First-principles data

- homogeneous gas-phase protolytic reaction between B(CH3)(NH2)2 and NH3 producing B(NH2)3 and CH4: transition-state theory with Eckart tunneling on ωB97M-V//ωB97X-D3(BJ) (remark: this method missed its lab check on rates) log10 P_rxn (per collision, T = 100 °C, high-pressure limit) -31.9, log10 P_rxn (per collision, T = 200 °C, high-pressure limit) -26.3, log10 P_rxn (per collision, T = 300 °C, high-pressure limit) -22.4, log10 P_rxn (per collision, T = 400 °C, high-pressure limit) -19.6
- gas-phase protolysis Nb((CH3)3CN)(N(CH3)2)3 + H2O2 → Nb((CH3)3CN)(N(CH3)2)2(OOH) + HN(CH3)2: transition-state theory with Eckart tunneling on ωB97M-V//ωB97X-D3(BJ) (remark: this method missed its lab check on rates; part of the path wasn't followed, so the barrier may be higher; overstated, as the saddle lies below the reactants) log10 P_rxn (per collision, T = 100 °C, high-pressure limit) -1.3, log10 P_rxn (per collision, T = 200 °C, high-pressure limit) -2.2, log10 P_rxn (per collision, T = 300 °C, high-pressure limit) -2.8, log10 P_rxn (per collision, T = 400 °C, high-pressure limit) -3.2
- ligand redistribution GeH4(g) + SiH2I2(g) → GeH3I(g) + SiH3I(g): transition-state theory with Eckart tunneling on ωB97M-V//ωB97X-D3(BJ) (remark: not checked against measurements) log10 P_rxn (per collision, T = 100 °C, high-pressure limit) -28.4, log10 P_rxn (per collision, T = 200 °C, high-pressure limit) -23.1, log10 P_rxn (per collision, T = 300 °C, high-pressure limit) -19.6, log10 P_rxn (per collision, T = 400 °C, high-pressure limit) -17.2
- the gas-phase oxygen transfer CoCl2 + N2O → CoOCl2 + N2: transition-state theory with Eckart tunneling on ωB97M-V//ωB97X-D3(BJ) (remark: this method missed its lab check on rates; a far lower saddle may exist) log10 P_rxn (per collision, T = 100 °C, high-pressure limit) -23.1, log10 P_rxn (per collision, T = 200 °C, high-pressure limit) -18.7, log10 P_rxn (per collision, T = 300 °C, high-pressure limit) -15.8, log10 P_rxn (per collision, T = 400 °C, high-pressure limit) -13.8